According to DFT (r2SCAN), near-interfacial V_O defect with one S atom added, a-HfO2 on a-InGa3Zn2O8 (in the amorphous HfO2, 0.2 Å away from interface 1) (remark: one site in one model; a metastable level in HSE06; the glass itself may hold the carrier; includes a wider rearrangement of the stack; the same calculation in HSE06 missed its lab check) has a (+1/0) charge transition level above the a-InGa3Zn2O8 VBM of 1.09 eV. At the TASK level, interstitial H near the interface of amorphous Al2O3 on amorphous InGa3Zn2O8 (5.5 Å into the amorphous InGa3Zn2O8 from interface 2, bonded to 1 O at charge +1, bonded to 2 Ga at charge -1) (remark: one site in one model; one charge is only metastable; the same calculation in HSE06 missed its lab check) shows a (+1/0) charge transition level above the a-InGa3Zn2O8 VBM of 4.88 eV.